Crystal, Space group, System, Functional, Remark, Result
Ge4S3Se5, C2, "(001) plane strained biaxially by +2%, remaining dimensions unchanged", optB88-vdW, doubtful, effective mass of electrons 0.84 mₑ
Pb2ZnSeTe2, I4mm, -, DFT (PBE), -, ΔHf -0.32 eV/atom
HfZrO4, P21/m, -, PBE0@PBE, -, computed min. direct gap 7.066 eV
ScPd2In, Fm-3m, with the lattice vectors of ScAg2In, DFT-LDA, -, density of states within about 0.2 eV of the Fermi energy 0.515 states/eV per atom; average band velocity magnitude at EF 6.347 10⁵ m/s